Computed values

the gas-phase dissociation SiMe2(NHMe)⁺ → SiMe2⁺ + NHMe | ωB97M-V//ωB97X-D3(BJ) (remark: not checked against measurements) | energy of dissociation at 0 K 5.38 eV
gas-phase bond cleavage in POI<sub>2</sub>⁻ yielding PI<sub>2</sub> + O⁻ | ωB97M-V//ωB97X-D3(BJ) (remark: not checked against measurements) | energy of dissociation at 0 K 7.21 eV
gas-phase dissociation OF2⁻ (much stretched) → OF + F⁻ | ωB97M-V//ωB97X-D3(BJ) (remark: not checked against measurements) | energy of dissociation at 0 K 0.78 eV
gas-phase dissociation SnH3(SMe)⁺ → SnH2(SMe)⁺ + H | ωB97M-V//ωB97X-D3(BJ) (remark: not checked against measurements) | energy of dissociation at 0 K 1.53 eV
the gas-phase dissociation ZnH(OiPr)⁻ → ZnH + OiPr⁻ | ωB97M-V//ωB97X-D3(BJ) (remark: not checked against measurements; the ion is at best metastable) | energy of dissociation at 0 K 1.96 eV
the gas-phase dissociation MnMe(CO)3⁺ → MnMe(CO)2 + CO⁺ | ωB97M-V//ωB97X-D3(BJ) (remark: not checked against measurements; far from the other functionals; a ground state's spin is unsure) | energy of dissociation at 0 K 8.41 eV
the gas-phase dissociation RhMeCl⁻ → RhCl + CH3⁻ | ωB97M-V//ωB97X-D3(BJ) (remark: not checked against measurements) | energy of dissociation at 0 K 4.14 eV
the gas-phase dissociation 4-MeC6H4NH2⁺ → C7H7⁺ (SMILES Cc1cc[c]cc1) + NH2, parent molecule: 4-methylaniline | ωB97M-V//ωB97X-D3(BJ) (remark: not checked against measurements) | energy of dissociation at 0 K 5.16 eV